Computed values

With DFT-PBE, we obtain for the (11-20) Al2CS surface [P3m1] (film 5.2 angstroms in thickness) a mean nearest-neighbor separation of 2.005 Å, a separation of the film's two opposite outermost atomic planes of 3.821 Å and a closest atom–atom distance of 1.854 Å. With PET-MAD-S 1.6 (machine-learned potential), we obtain for In2Al5AsSbP5 [Cm] a volume per atom of 23.4 Å³ per atom.